Relaxed structures from a DFT study of atomic H adsorbed on Si-terminated IrSi(011) (axes b < a < c) precovered with 8.9 CH3 per nm²

They can include metastable forms and reference structures, such as a clean host or a free molecule. Learned potentials proposed many of the starting structures, and made any amorphous part.

A slab (C14H43Ir48Si48), relaxed in rev-vdW-DF2 with the first 48 atoms held:
153
Lattice="13.176 0 0 -5.5698 11.9409 0 0 0 22.5" pbc="T T F"
Si 6.923 2.416 6
Si -0.296 2.818 6
Si 2.237 5.401 6
Si 8.194 5.803 6
Si -2.449 8.386 6
Si 3.507 8.788 6
Si 6.04 11.371 6
Si -1.179 11.774 6
Ir 0.398 0.6 6.788
Ir 4.62 2.107 6.788
Ir 8.888 3.585 6.788
Ir -0.066 5.092 6.788
Ir 4.201 6.571 6.788
Ir 8.423 8.078 6.788
Ir -0.485 9.556 6.788
Ir 3.737 11.063 6.788
Ir 6.696 0.194 7.05
Ir 10.963 1.672 7.05
Ir 2.009 3.179 7.05
Ir 6.277 4.657 7.05
Ir -2.677 6.164 7.05
Ir 1.59 7.643 7.05
Ir 5.812 9.15 7.05
Ir -3.096 10.628 7.05
Si 2.703 0.961 7.837
Si 8.66 1.364 7.837
Si 11.193 3.947 7.837
Si 3.973 4.349 7.837
Si 6.506 6.932 7.837
Si -0.713 7.334 7.837
Si 1.82 9.917 7.837
Si 7.777 10.319 7.837
Si 12.434 0.724 8.916
Si 5.215 1.126 8.916
Si 7.747 3.709 8.916
Si 0.528 4.111 8.916
Si 3.061 6.694 8.916
Si 9.018 7.096 8.916
Si -1.625 9.68 8.916
Si 4.331 10.082 8.916
Ir 10.131 0.415 9.704
Ir 1.222 1.894 9.704
Ir 5.444 3.401 9.704
Ir 9.712 4.879 9.704
Ir 0.758 6.386 9.704
Ir 5.025 7.864 9.704
Ir -3.929 9.371 9.704
Ir 0.339 10.849 9.704
Ir 7.502 1.483 9.919
Ir 11.794 2.953 9.927
Ir 2.814 4.473 9.932
Ir 7.114 5.927 9.856
Ir -1.869 7.455 9.933
Ir 2.412 8.917 9.929
Ir 6.625 10.44 9.91
Ir -2.267 11.909 9.94
Si 3.488 2.276 10.685
Si 9.518 2.634 10.674
Si -1.197 5.257 10.686
Si 4.836 5.613 10.651
Si 7.319 8.218 10.651
Si 0.135 8.605 10.69
Si 2.605 11.233 10.667
Si -4.55 11.59 10.676
Si 3.863 7.96 11.842
Si 0.114 2.042 11.869
Si 6.034 2.423 11.867
Si 8.588 4.986 11.878
Si 1.323 5.421 11.876
Si -3.342 8.407 11.858
Si -0.785 10.987 11.876
Si 5.154 11.393 11.857
Ir 6.273 4.731 12.407
Ir 5.799 9.16 12.47
Ir 6.71 0.24 12.646
Ir 11.017 1.698 12.621
Ir 8.331 2.7 12.637
Ir 3.658 5.701 12.631
Ir -2.695 6.218 12.638
Ir 3.172 10.189 12.62
Ir -3.064 10.633 12.645
Ir 4.062 1.272 12.666
Ir 2.017 3.239 12.66
Ir -0.652 4.254 12.674
Ir 7.865 7.23 12.651
Ir 1.625 7.658 12.664
Ir -1.011 8.697 12.674
Ir 7.482 11.69 12.656
Si 9.071 0.473 13.577
Si 1.793 0.935 13.624
Si 4.412 3.535 13.568
Si 10.209 3.913 13.598
Si -0.361 6.485 13.635
Si 5.63 6.838 13.566
Si 8.059 9.484 13.577
Si 0.904 9.908 13.616
H 5.484 9.421 14.017
C 11.761 1.52 14.631
C 9.882 6.769 14.632
C 2.458 7.533 14.648
C -2.355 10.298 14.64
C 6.348 0.904 14.662
H 6.592 1.971 14.749
C 1.616 3.835 14.683
H -1.791 9.344 14.735
H -0.551 2.177 14.754
H 1.831 4.901 14.79
H 8.8 6.596 14.806
H -3.093 7.83 14.803
H 3.269 8.267 14.754
H 12.091 0.488 14.857
H 5.285 0.781 14.928
H 2.893 6.539 14.855
H -1.663 11.098 14.921
H 0.56 3.686 14.958
C 9.305 0.043 15.423
H 6.94 0.356 15.396
H 11.015 1.789 15.38
H 2.227 3.283 15.399
H -2.764 6.189 15.387
H 1.709 7.724 15.414
H -3.154 10.242 15.38
C 1.775 0.929 15.534
C 4.672 3.558 15.46
C 9.761 3.878 15.455
C -0.36 6.318 15.542
C 5.604 6.901 15.469
C 7.841 9.476 15.475
C 0.72 9.877 15.521
H 4.731 11.534 15.542
H 8.928 4.574 15.625
H 9.394 2.876 15.706
H 5.723 3.803 15.67
H 6.83 9.111 15.678
H 3.002 11.224 15.71
H -0.929 5.421 15.819
H 5.204 7.853 15.845
H 0.184 8.969 15.819
H 2.767 1.204 15.925
H 4.435 2.596 15.932
H 4.043 4.33 15.924
H 4.989 6.093 15.876
H 6.628 6.778 15.854
H 7.91 10.49 15.892
H 0.146 10.732 15.891
H -4.032 11.874 15.915
H 1.04 1.627 15.95
H 0.648 6.198 15.954
H -0.832 7.184 16.03
H 8.547 8.824 16.007
H 1.692 9.872 16.034
H 9.219 0.884 16.127
H 10.579 4.134 16.146

A slab (C14H43Ir48Si48), relaxed in rev-vdW-DF2 with the first 48 atoms held:
153
Lattice="13.176 0 0 -5.5698 11.9409 0 0 0 22.5" pbc="T T F"
Si 6.923 2.416 6
Si -0.296 2.818 6
Si 2.237 5.401 6
Si 8.194 5.803 6
Si -2.449 8.386 6
Si 3.507 8.788 6
Si 6.04 11.371 6
Si -1.179 11.774 6
Ir 0.398 0.6 6.788
Ir 4.62 2.107 6.788
Ir 8.888 3.585 6.788
Ir -0.066 5.092 6.788
Ir 4.201 6.571 6.788
Ir 8.423 8.078 6.788
Ir -0.485 9.556 6.788
Ir 3.737 11.063 6.788
Ir 6.696 0.194 7.05
Ir 10.963 1.672 7.05
Ir 2.009 3.179 7.05
Ir 6.277 4.657 7.05
Ir -2.677 6.164 7.05
Ir 1.59 7.643 7.05
Ir 5.812 9.15 7.05
Ir -3.096 10.628 7.05
Si 2.703 0.961 7.837
Si 8.66 1.364 7.837
Si 11.193 3.947 7.837
Si 3.973 4.349 7.837
Si 6.506 6.932 7.837
Si -0.713 7.334 7.837
Si 1.82 9.917 7.837
Si 7.777 10.319 7.837
Si 12.434 0.724 8.916
Si 5.215 1.126 8.916
Si 7.747 3.709 8.916
Si 0.528 4.111 8.916
Si 3.061 6.694 8.916
Si 9.018 7.096 8.916
Si -1.625 9.68 8.916
Si 4.331 10.082 8.916
Ir 10.131 0.415 9.704
Ir 1.222 1.894 9.704
Ir 5.444 3.401 9.704
Ir 9.712 4.879 9.704
Ir 0.758 6.386 9.704
Ir 5.025 7.864 9.704
Ir -3.929 9.371 9.704
Ir 0.339 10.849 9.704
Ir 7.502 1.476 9.928
Ir 11.795 2.952 9.927
Ir 2.815 4.465 9.93
Ir 7.114 5.933 9.858
Ir -1.874 7.452 9.924
Ir 2.42 8.922 9.907
Ir 6.623 10.435 9.936
Ir -2.267 11.909 9.933
Si 4.833 5.619 10.647
Si 0.127 8.615 10.647
Si 3.492 2.27 10.687
Si 9.518 2.633 10.671
Si -1.2 5.256 10.679
Si 7.301 8.224 10.687
Si 2.616 11.22 10.679
Si -4.544 11.587 10.681
Si 1.328 5.374 11.845
Si 0.112 2.031 11.871
Si 6.036 2.414 11.866
Si 8.577 5.006 11.876
Si 3.915 7.979 11.864
Si -3.354 8.418 11.866
Si -0.782 10.98 11.862
Si 5.172 11.394 11.866
Ir 6.265 4.727 12.393
Ir 1.618 7.643 12.487
Ir 6.693 0.217 12.65
Ir 11.014 1.703 12.627
Ir 8.321 2.711 12.628
Ir 3.649 5.703 12.626
Ir -2.691 6.221 12.62
Ir -1.012 8.683 12.637
Ir 5.802 9.18 12.63
Ir 4.068 1.277 12.672
Ir 2.022 3.227 12.666
Ir -0.648 4.253 12.666
Ir 7.862 7.238 12.681
Ir 3.194 10.223 12.655
Ir -3.035 10.647 12.653
Ir 7.492 11.675 12.666
Si 9.035 0.535 13.606
Si 1.789 0.938 13.636
Si 4.42 3.544 13.566
Si 10.204 3.927 13.59
Si -0.346 6.496 13.575
Si 5.613 6.81 13.595
Si 8.126 9.483 13.626
Si 0.937 9.834 13.577
H 2.027 7.515 14.028
C 11.788 1.573 14.629
C 9.958 6.78 14.628
C 5.144 9.633 14.625
C -2.21 10.411 14.624
C 6.192 0.769 14.662
H -0.479 2.175 14.702
C 1.678 3.888 14.68
H -1.321 11.035 14.732
H 5.097 0.824 14.81
H 1.964 4.945 14.767
H 8.888 6.59 14.843
H -3.034 7.846 14.778
H -1.905 9.37 14.844
H 4.055 9.458 14.767
H 5.353 10.682 14.849
H 12.051 0.535 14.903
H 6.589 1.77 14.866
H 0.614 3.808 14.952
H 6.58 0.071 15.405
H 11.081 1.94 15.374
H 2.254 3.311 15.403
H -2.644 6.222 15.368
H 5.641 9.019 15.374
H -2.924 10.704 15.392
C 9.065 0.403 15.513
C 1.685 0.917 15.547
C 4.652 3.478 15.46
C 9.809 3.942 15.456
C -0.215 6.419 15.481
C 5.513 6.673 15.489
C 8.111 9.383 15.534
C 0.974 9.636 15.475
H 8.962 4.621 15.628
H 5.725 3.534 15.694
H 5.793 5.644 15.737
H 0.863 8.57 15.694
H 9.488 2.944 15.77
H 0.835 6.452 15.801
H 7.617 8.454 15.841
H 2.967 11.438 15.822
H 10.077 0.343 15.924
H 1.092 1.749 15.94
H 4.256 2.547 15.886
H 4.149 4.324 15.944
H -0.648 5.48 15.854
H 4.491 6.856 15.857
H 1.94 9.95 15.894
H -4.362 11.931 15.886
H 2.689 0.972 15.998
H 8.555 1.257 15.979
H -0.75 7.255 15.954
H 6.197 7.335 16.034
H -4.066 9.368 15.98
H 0.174 10.174 16.001
H 7.55 10.226 15.965
H 10.645 4.255 16.1

A slab (C14H43Ir48Si48), relaxed in rev-vdW-DF2 with the first 48 atoms held:
153
Lattice="13.176 0 0 -5.5698 11.9409 0 0 0 22.5" pbc="T T F"
Si 6.923 2.416 6
Si -0.296 2.818 6
Si 2.237 5.401 6
Si 8.194 5.803 6
Si -2.449 8.386 6
Si 3.507 8.788 6
Si 6.04 11.371 6
Si -1.179 11.774 6
Ir 0.398 0.6 6.788
Ir 4.62 2.107 6.788
Ir 8.888 3.585 6.788
Ir -0.066 5.092 6.788
Ir 4.201 6.571 6.788
Ir 8.423 8.078 6.788
Ir -0.485 9.556 6.788
Ir 3.737 11.063 6.788
Ir 6.696 0.194 7.05
Ir 10.963 1.672 7.05
Ir 2.009 3.179 7.05
Ir 6.277 4.657 7.05
Ir -2.677 6.164 7.05
Ir 1.59 7.643 7.05
Ir 5.812 9.15 7.05
Ir -3.096 10.628 7.05
Si 2.703 0.961 7.837
Si 8.66 1.364 7.837
Si 11.193 3.947 7.837
Si 3.973 4.349 7.837
Si 6.506 6.932 7.837
Si -0.713 7.334 7.837
Si 1.82 9.917 7.837
Si 7.777 10.319 7.837
Si 12.434 0.724 8.916
Si 5.215 1.126 8.916
Si 7.747 3.709 8.916
Si 0.528 4.111 8.916
Si 3.061 6.694 8.916
Si 9.018 7.096 8.916
Si -1.625 9.68 8.916
Si 4.331 10.082 8.916
Ir 10.131 0.415 9.704
Ir 1.222 1.894 9.704
Ir 5.444 3.401 9.704
Ir 9.712 4.879 9.704
Ir 0.758 6.386 9.704
Ir 5.025 7.864 9.704
Ir -3.929 9.371 9.704
Ir 0.339 10.849 9.704
Ir 7.502 1.478 9.924
Ir 11.793 2.944 9.922
Ir 2.813 4.47 9.93
Ir 7.111 5.936 9.864
Ir -1.867 7.458 9.902
Ir 2.418 8.919 9.936
Ir 6.622 10.44 9.939
Ir -2.267 11.91 9.933
Si -1.178 5.248 10.645
Si 4.822 5.624 10.65
Si 3.485 2.274 10.685
Si 9.518 2.627 10.671
Si 7.296 8.235 10.677
Si 0.138 8.603 10.675
Si 2.613 11.225 10.683
Si -4.545 11.589 10.683
Si 0.104 2.012 11.874
Si 6.02 2.41 11.864
Si 8.547 4.983 11.854
Si 1.326 5.42 11.864
Si 3.904 7.991 11.871
Si -3.348 8.42 11.856
Si -0.78 10.986 11.863
Si 5.167 11.383 11.88
Ir 6.25 4.712 12.386
Ir -2.681 6.2 12.469
Ir 11.003 1.704 12.627
Ir 8.318 2.714 12.628
Ir -0.652 4.245 12.644
Ir 3.656 5.711 12.64
Ir 7.875 7.206 12.641
Ir -3.039 10.646 12.632
Ir 6.69 0.235 12.65
Ir 4.047 1.276 12.669
Ir 1.996 3.238 12.657
Ir 1.631 7.65 12.652
Ir -1.008 8.695 12.65
Ir 5.813 9.167 12.658
Ir 3.181 10.222 12.665
Ir 7.486 11.659 12.669
Si 9.034 0.531 13.607
Si 1.774 0.932 13.629
Si 4.384 3.541 13.57
Si 10.206 3.959 13.551
Si -0.41 6.488 13.579
Si 5.657 6.797 13.59
Si 8.162 9.434 13.603
Si 0.908 9.881 13.622
H -2.935 6.525 14.012
C 6.216 0.885 14.64
C 2.407 7.365 14.642
C -2.277 10.361 14.617
C 11.696 1.617 14.66
C 1.54 3.861 14.665
C 5.286 9.655 14.684
H 5.129 0.834 14.842
H 6.524 1.93 14.76
H -0.575 2.22 14.756
H 1.716 4.933 14.765
H 2.891 6.378 14.776
H -1.985 9.308 14.808
H 4.201 9.849 14.784
H -1.395 10.988 14.764
H 0.486 3.685 14.934
H 3.175 8.114 14.856
H 11.955 0.587 14.951
H 5.795 10.577 14.987
H 6.713 0.287 15.4
H 10.956 1.991 15.371
H 2.16 3.338 15.394
C 9.788 4.145 15.405
H 1.623 7.431 15.398
H 5.526 8.866 15.4
H -3.01 10.618 15.38
C 9.096 0.379 15.511
C 1.652 0.905 15.537
C 4.554 3.491 15.473
H 9.243 5.093 15.533
C -0.611 6.418 15.476
C 5.728 6.558 15.478
C 8.307 9.164 15.48
C 0.816 9.81 15.532
H 6.003 5.508 15.621
H 9.122 3.331 15.723
H -1.417 5.709 15.691
H -3.966 8.573 15.694
H 5.614 3.507 15.759
H 7.446 8.593 15.829
H 0.309 8.888 15.832
H 2.862 11.513 15.841
H 10.101 0.134 15.866
H 1.082 1.75 15.934
H 4.107 2.577 15.886
H 4.064 4.36 15.932
H -0.919 7.394 15.878
H -4.436 11.934 15.857
H 2.65 0.915 16.002
H 8.774 1.307 16.006
H 0.284 6.08 16.015
H 4.775 6.745 15.993
H 6.511 7.154 15.962
H 1.822 9.794 15.977
H 0.257 10.642 15.973
H 10.664 4.148 16.07
H 8.346 10.086 16.076

A slab (C14H42Ir48Si48), relaxed in rev-vdW-DF2 with the first 48 atoms held:
152
Lattice="13.176 0 0 -5.5698 11.9409 0 0 0 22.5" pbc="T T F"
Si 6.923 2.416 6
Si -0.296 2.818 6
Si 2.237 5.401 6
Si 8.194 5.803 6
Si -2.449 8.386 6
Si 3.507 8.788 6
Si 6.04 11.371 6
Si -1.179 11.774 6
Ir 0.398 0.6 6.788
Ir 4.62 2.107 6.788
Ir 8.888 3.585 6.788
Ir -0.066 5.092 6.788
Ir 4.201 6.571 6.788
Ir 8.423 8.078 6.788
Ir -0.485 9.556 6.788
Ir 3.737 11.063 6.788
Ir 6.696 0.194 7.05
Ir 10.963 1.672 7.05
Ir 2.009 3.179 7.05
Ir 6.277 4.657 7.05
Ir -2.677 6.164 7.05
Ir 1.59 7.643 7.05
Ir 5.812 9.15 7.05
Ir -3.096 10.628 7.05
Si 2.703 0.961 7.837
Si 8.66 1.364 7.837
Si 11.193 3.947 7.837
Si 3.973 4.349 7.837
Si 6.506 6.932 7.837
Si -0.713 7.334 7.837
Si 1.82 9.917 7.837
Si 7.777 10.319 7.837
Si 12.434 0.724 8.916
Si 5.215 1.126 8.916
Si 7.747 3.709 8.916
Si 0.528 4.111 8.916
Si 3.061 6.694 8.916
Si 9.018 7.096 8.916
Si -1.625 9.68 8.916
Si 4.331 10.082 8.916
Ir 10.131 0.415 9.704
Ir 1.222 1.894 9.704
Ir 5.444 3.401 9.704
Ir 9.712 4.879 9.704
Ir 0.758 6.386 9.704
Ir 5.025 7.864 9.704
Ir -3.929 9.371 9.704
Ir 0.339 10.849 9.704
Ir 7.503 1.486 9.921
Ir -1.38 2.956 9.929
Ir 2.819 4.479 9.938
Ir 7.119 5.933 9.864
Ir -1.866 7.458 9.938
Ir 2.415 8.918 9.925
Ir 6.619 10.45 9.87
Ir -2.267 11.913 9.946
Si 3.488 2.278 10.69
Si 9.52 2.634 10.676
Si -1.193 5.26 10.69
Si 4.841 5.618 10.661
Si 7.302 8.233 10.661
Si 0.14 8.607 10.696
Si 2.61 11.233 10.673
Si -4.557 11.59 10.687
Si 0.125 2.052 11.873
Si 6.043 2.443 11.869
Si 8.599 4.996 11.88
Si 1.334 5.436 11.882
Si 3.902 7.982 11.875
Si -3.336 8.418 11.862
Si -0.78 11 11.88
Si 5.172 11.397 11.879
Ir 6.28 4.752 12.429
Ir 5.886 9.171 12.402
Ir 6.723 0.254 12.642
Ir 11.023 1.714 12.625
Ir 8.339 2.713 12.641
Ir 3.668 5.72 12.64
Ir -2.682 6.227 12.648
Ir 3.206 10.189 12.626
Ir 4.073 1.286 12.673
Ir 2.028 3.253 12.674
Ir -0.639 4.267 12.68
Ir 7.885 7.235 12.658
Ir 1.64 7.672 12.67
Ir -1.002 8.711 12.683
Ir -3.062 10.638 12.657
Ir 7.492 11.711 12.677
Si 9.085 0.477 13.583
Si 1.808 0.947 13.634
Si 4.417 3.551 13.577
Si 10.218 3.924 13.605
Si -0.35 6.5 13.64
Si 5.639 6.894 13.567
Si 8.022 9.502 13.598
Si 0.928 9.921 13.616
C 11.768 1.535 14.638
C 9.874 6.782 14.637
C -2.364 10.26 14.647
C 6.354 0.915 14.66
H 6.593 1.982 14.748
C 1.624 3.843 14.696
C 2.458 7.542 14.659
H -1.758 9.328 14.719
H -0.542 2.19 14.76
H 1.838 4.909 14.805
H 8.797 6.587 14.811
H -3.122 7.846 14.807
H 3.264 8.279 14.772
H 12.095 0.503 14.865
H 5.29 0.786 14.923
H 2.897 6.549 14.863
H 0.567 3.692 14.968
H -1.708 11.077 14.966
C 9.311 0.058 15.431
H 6.946 0.368 15.394
H 11.022 1.807 15.386
H 2.233 3.292 15.413
H -2.76 6.213 15.392
H 1.702 7.726 15.42
H -3.167 10.139 15.377
C 1.81 0.936 15.543
C 4.693 3.59 15.466
C 9.771 3.89 15.461
C -0.355 6.329 15.547
C 5.598 6.978 15.469
C 7.764 9.522 15.487
C 0.729 9.895 15.519
H 8.938 4.586 15.633
H 6.686 9.372 15.631
H 4.738 11.552 15.556
H 9.403 2.888 15.714
H 5.744 3.847 15.663
H 3.009 11.236 15.716
H -0.932 5.435 15.818
H 5.206 7.941 15.824
H 0.195 8.984 15.814
H 2.789 1.265 15.925
H 4.061 4.362 15.926
H 4.972 6.18 15.883
H 6.62 6.856 15.86
H 8.018 10.49 15.937
H 0.147 10.747 15.882
H -3.933 11.865 15.919
H 1.04 1.588 15.97
H 4.47 2.63 15.951
H 0.649 6.2 15.964
H -0.824 7.196 16.035
H 8.298 8.726 16.027
H 1.696 9.895 16.04
H 9.217 0.902 16.13
H 10.589 4.145 16.152
